DFT results

According to r2SCAN ΔSCF on HSE06 geometries, a Si atom (bonded to 4 C at 1.78 to 1.93 Å; 2.3 Å from the defect's centre; 4.4 Å into the 4H-SiC from the interface at the Si face (0001) of 4H-SiC) at a Si vacancy (charge -2; 5.8 Å into the 4H-SiC from the interface at the Si face (0001) of 4H-SiC) in a stack of SiO<sub>2</sub>/4H-SiC (polar faces) (remark: atoms' shifts narrowly missed their lab check; one small model of the interface; the frozen core made Si's shifts 12% too large in test molecules) has a core-level Si 2p binding-energy shift (relative to the same atom without the defect) of 0.00 eV.

At the r2SCAN ΔSCF on HSE06 geometries level, a Si atom (bonded to 2 O at 1.59 Å, 1 N at 1.82 Å and 1 Si at 2.37 Å; 1.3 Å from the defect's centre; 1.1 Å into the amorphous SiO2 from the interface at the N face (000-1) of GaN) at an O vacancy (charge 0; 1.3 Å into the amorphous SiO2 from the interface at the N face (000-1) of GaN) in a stack of GaN/SiO<sub>2</sub> heterostructure formed on the polar surfaces of GaN (remark: atoms' shifts narrowly missed their lab check; one small model of the interface; the frozen core made Si's shifts 12% too large in test molecules) shows a core-level Si 2p binding-energy shift (relative to the mean line inside the amorphous SiO2 without the defect) of -1.92 eV.

At the r2SCAN ΔSCF on HSE06 geometries level, a Si atom (bonded to 4 O at 1.58 to 1.80 Å; 2.7 Å from the defect's centre; 3.3 Å into the amorphous SiO2 from the interface) at an O vacancy (charge +2; 5.2 Å into the amorphous SiO2 from the interface) in a stack of SiO2 on Si3N4 (remark: atoms' shifts narrowly missed their lab check; one small model of the interface; the frozen core made Si's shifts 12% too large in test molecules; includes this model's interface dipole; not converged with the cell's size) shows a core-level Si 2p binding-energy shift (relative to the mean line inside the amorphous Si3N4 without the defect) of 3.30 eV.

According to PBEsol ΔSCF on HSE06 geometries, a Si atom (bonded to 1 O at 1.65 Å and 3 Si at 2.37 to 2.49 Å; 1.3 Å from the defect's centre; 0.4 Å into the Si from the Si/SiO2 interface at the channel's upper face) at an O vacancy (charge 0; 0.1 Å into the amorphous SiO2 from the Si/SiO2 interface at the channel's upper face) in a stack of Hf<sub>0.5</sub>Zr<sub>0.5</sub>O<sub>2</sub> on SiO<sub>2</sub>/Si(001) (remark: atoms' shifts narrowly missed their lab check; one small model of the interface; the frozen core made Si's shifts 12% too large in test molecules) has a core-level Si 2p binding-energy shift (relative to the same atom without the defect) of -0.56 eV, an initial-state part of the Si 2p shift (relative to the same atom without the defect) of -0.15 eV and a final-state (screening) part of the Si 2p shift (relative to the same atom without the defect) of -0.41 eV.

At the r2SCAN ΔSCF level, Pt on Si's site in zinc-blende SiGe [F-43m] (an ordered alloy, charge +2, atom: Si with 4 Ge at 2.39 to 2.42 Å, 4.0 Å from the defect) (remark: such values missed their lab check; one k-point can split like atoms by about 0.3 eV; the frozen core may make Si's shifts 10 to 20% too large) shows a core-level Si 2p binding-energy shift (relative to the perfect crystal) of 0.40 eV, an initial-state part of the Si 2p shift (relative to the perfect crystal) of 0.45 eV and a final-state (screening) part of the Si 2p shift (relative to the perfect crystal) of -0.05 eV.

At the HSE06 ΔSCF level, a Si atom (bonded to 1 H at 1.57 Å and 3 Si at 2.33 to 2.34 Å; bonded to the added H; 8.7 Å into the Si0.75Ge0.25 from the other interface) at interstitial H (charge +1; 8.1 Å into the Si0.75Ge0.25 from the interface) in a stack of SiO<sub>2</sub> on strained Si<sub>0.75</sub>Ge<sub>0.25</sub>(001) lattice-matched in plane to Si (remark: atoms' shifts narrowly missed their lab check; one small model of the interface; the alloy is an ordered stand-in; the frozen core made Si's shifts 12% too large in test molecules) shows a core-level Si 2p binding-energy shift (relative to the same atom without the defect) of 0.93 eV.

At the r2SCAN ΔSCF on HSE06 geometries level, a Si atom (bonded to 4 O at 1.61 to 1.63 Å; 3.4 Å from the defect's centre; 1.7 Å into the amorphous SiO2 from the interface) at interstitial H (charge -1; 2.4 Å into the amorphous SiO2 from the interface) in a stack of SiO2 on Si(111) (remark: atoms' shifts narrowly missed their lab check; one small model of the interface; a bond of the stack has broken; the frozen core made Si's shifts 12% too large in test molecules; includes this model's interface dipole) shows a core-level Si 2p binding-energy shift (relative to the mean line inside the Si without the defect) of 3.13 eV.

At the r2SCAN ΔSCF on HSE06 geometries level, a Si atom (bonded to 2 N at 1.81 to 1.85 Å and 2 Si at 2.25 to 2.32 Å; 1.1 Å from the defect's centre; 3.7 Å into the amorphous Si3N4 from the interface at the N face (000-1) of Al0.25Ga0.75N) at an N vacancy (charge -1; 3.7 Å into the amorphous Si3N4 from the interface at the N face (000-1) of Al0.25Ga0.75N) in a stack of Al<sub>0.25</sub>Ga<sub>0.75</sub>N/Si<sub>3</sub>N<sub>4</sub> heterostructure formed on the polar surfaces of Al<sub>0.25</sub>Ga<sub>0.75</sub>N (remark: atoms' shifts narrowly missed their lab check; one small model of the interface; the frozen core made Si's shifts 12% too large in test molecules) shows a core-level Si 2p binding-energy shift (relative to the mean line inside the amorphous Si3N4 without the defect) of -1.36 eV.

According to PBEsol ΔSCF on HSE06 geometries, a Si atom (bonded to 4 O at 1.57 to 1.73 Å; 2.2 Å from the defect's centre; 1.5 Å into the amorphous SiO2 from the interface) at an O vacancy (charge +2; 3.1 Å into the amorphous SiO2 from the interface) in a stack of amorphous ZrO2 on amorphous SiO2 (remark: atoms' shifts narrowly missed their lab check; one small model of the interface; the frozen core made Si's shifts 12% too large in test molecules; not converged with the cell's size) has a core-level Si 2p binding-energy shift (relative to the mean line inside the amorphous SiO2 without the defect) of 0.48 eV and an initial-state part of the Si 2p shift (relative to the mean line inside the amorphous SiO2 without the defect) of 0.73 eV.

At the r2SCAN ΔSCF on HSE06+D3(BJ) geometries level, a Si atom (bonded to 4 O at 1.58 to 1.76 Å; 2.3 Å from the defect's centre; 2.9 Å into the amorphous SiO2 from the interface) at an O vacancy (charge +2; 2.7 Å into the amorphous SiO2 from the interface) in a stack of a-SiO<sub>2</sub>-coated MoS<sub>2</sub> monolayer (remark: atoms' shifts narrowly missed their lab check; one small model of the interface; atoms move off their sites; not converged with the cell's size; the frozen core made Si's shifts 12% too large in test molecules) shows a core-level Si 2p binding-energy shift (relative to the same atom without the defect) of 1.40 eV.

According to PBEsol ΔSCF on HSE06 geometries, a Si atom (bonded to 4 O at 1.56 to 1.79 Å; 3.5 Å from the defect's centre; 2.9 Å into the amorphous SiO2 from the interface) at an O vacancy (charge +2; 3.4 Å into the amorphous SiO2 from the interface) in a stack of monoclinic HfO<sub>2</sub>(001) film on an amorphous SiO<sub>2</sub> substrate (remark: atoms' shifts narrowly missed their lab check; one small model of the interface; atoms move off their sites; the frozen core made Si's shifts 12% too large in test molecules) has a core-level Si 2p binding-energy shift (relative to the same atom without the defect) of 0.99 eV, an initial-state part of the Si 2p shift (relative to the same atom without the defect) of 1.10 eV and a final-state (screening) part of the Si 2p shift (relative to the same atom without the defect) of -0.11 eV.

At the HSE06 ΔSCF on r2SCAN geometries level, Sc on Zr's site next to Si on Zr's site in monoclinic ZrO2 [P21/c] (charge -1, atom: Si with 4 O at 1.64 to 1.72 Å, part of the defect) (remark: such values missed their lab check; the frozen core may make Si's shifts 10 to 20% too large) shows a core-level Si 2p binding-energy shift (relative to Si on Zr's site at charge 0) of -0.35 eV.

According to PBEsol ΔSCF on HSE06 geometries, a Si atom (bonded to 1 P at 2.33 Å and 3 Si at 2.37 to 2.42 Å; bonded to the added P; 1.6 Å into the Si from the interface) at a Si dangling bond (backed by two Si and one O) with P in place of the Si (charge 0; 0.4 Å into the Si from the interface) in a stack of HfO2 on Si(001) (remark: atoms' shifts narrowly missed their lab check; one small model of the interface; the frozen core made Si's shifts 12% too large in test molecules) has a core-level Si 2p binding-energy shift (relative to the mean line inside the Si without the defect) of 0.23 eV, an initial-state part of the Si 2p shift (relative to the mean line inside the Si without the defect) of 0.22 eV and a final-state (screening) part of the Si 2p shift (relative to the mean line inside the Si without the defect) of 0.01 eV.

According to r2SCAN ΔSCF, the Ca<sub>Hf</sub>–Si<sub>Hf</sub> complex in monoclinic HfO<sub>2</sub> (charge -2, atom: Si with 4 O at 1.62 to 1.72 Å, part of the defect) (remark: such values missed their lab check; the frozen core may make Si's shifts 10 to 20% too large) has a core-level Si 2p binding-energy shift (relative to Si on Hf's site at charge 0) of -0.69 eV, an initial-state part of the Si 2p shift (relative to Si on Hf's site at charge 0) of -0.74 eV and a final-state (screening) part of the Si 2p shift (relative to Si on Hf's site at charge 0) of 0.05 eV.

According to HSE06 ΔSCF, a Si atom (bonded to 3 O at 1.66 to 1.69 Å and 1 Hf at 2.75 Å; 1.5 Å from the defect's centre; 0.9 Å into the amorphous SiO2 from the SiO2/HfO2 interface nearest the channel's upper face) at an O vacancy (charge 0; 0.5 Å into the amorphous SiO2 from the SiO2/HfO2 interface nearest the channel's upper face) in a stack of HfO2/SiO2 on Si(001) (remark: atoms' shifts narrowly missed their lab check; one small model of the interface; the frozen core made Si's shifts 12% too large in test molecules) has a core-level Si 2p binding-energy shift (relative to the same atom without the defect) of -1.89 eV.

At the PBEsol ΔSCF on HSE06 geometries level, a Si atom (bonded to 2 N at 1.80 to 1.88 Å and 2 Si at 2.40 to 2.51 Å; 1.6 Å from the defect's centre; 1.5 Å into the amorphous Si4O5N2 from the interface) at an N vacancy (charge 0; spin moment 1 μB; 1.6 Å into the amorphous Si4O5N2 from the interface) in a stack of Si4O5N2 on Si(001) (remark: atoms' shifts narrowly missed their lab check; one small model of the interface; the mean of any spin-split line; the carrier is trapped on other atoms nearby; the frozen core made Si's shifts 12% too large in test molecules; includes this model's interface dipole) shows a core-level Si 2p binding-energy shift (relative to the mean line inside the Si without the defect) of 2.08 eV.